First-principles data

Within HISS, the (11-20) surface of neodymium aluminum hydride NdAlH6 (space group R-3m) (6.3 Å thick film) (remark: doubtful: this k-mesh is coarse for a metal) is found to have an electron affinity of 2.75 eV.

Ti substituting for Zr (site 3 of 3) in Zr5C3N2 (space group C2/m) (1 in 15) was studied in mBEEF, where its density of states within about 0.4 eV of the Fermi level equals 0.229 states/eV per atom.

Ti4Zn2Al3Ga3 intermetallic (space group Cm) was studied in HSE12s, where its volume equals 15.4 Å³/atom.

Within optPBE-vdW, the (11-20) surface of sodium tantalum vanadium selenide Na2TaVSe4 (space group P-6m2) (8.6 Å thick film) is found to have a work function of 4.29 eV.

Within rev-vdW-DF2, vanadium on the scandium site in discandium carbide (space group P-3m1) (substitution level 1/18) (remark: doubtful: it includes the strain energy of another functional's geometry) is found to have a substitution energy of 0.67 eV.

nickel phosphorus triselenide (space group R-3) was studied in HSE06+D3 (remark: not the ground state), where its volume equals 22.0 Å³/atom.

Within PET-OMat-S (machine-learned potential), In12Se3S (space group R-3m) is found to have a volume of 28.0 Å³/atom.

Within MACE-MPA-0 (machine-learned potential), Na2LiBa3SbBi2 (space group Amm2) is found to have a volume of 36.0 Å³/atom.

Rhenium on the magnesium site in wolframite-type magnesium molybdate (substitution level 1/4) was studied in mBJ, where its net spin moment of the cell equals 1 μB and its largest spin moment on one atom equals 2.336 μB.

HgZnLi2Fr2Se4 (space group C222) was studied in r2SCAN, where its formation energy equals -1.15 eV/atom.

The (10-10) surface of lithium lanthanum arsenide Li3LaAs2 (space group P-3m1) (18.7 Å thick film) was studied in LDA, where its computed smallest direct gap equals 0.406 eV.

Within r2SCAN+SOC, the (11-20) surface of Nb4V2Mo3 intermetallic (space group P-3m1) (6.7 Å thick film) (remark: doubtful) is found to have a density of states within about 0.2 eV of the Fermi level of 1.236 states/eV per atom.

The (0001) surface of nickel selenide Ni2Se3 (space group R-3c) (7.8 Å thick film) was studied in HSE06, where its density of states within about 0.4 eV of the Fermi level equals 0.494 states/eV per atom.

A neutral silver-on-strontium antisite in strontium silver telluride SrAg2Te2 (space group I4/mmm) (pure-element reservoirs, 25-atom supercell) was studied in HSE06 (remark: doubtful: it includes the strain energy of another functional's geometry), where its formation energy equals 4.47 eV.

Within PBEsol, Ag substituting for Ir (6-fold site) in Sc4Ir7Ge6 (space group Im-3m) (7.14% Ag) is found to have a density of states within about 0.4 eV of the Fermi level of 0.404 states/eV per atom.

The (110) surface of VMo intermetallic (space group Fd-3m) (12.9 Å thick film) was studied in PBEsol, where its surface energy equals 3.01 J/m2.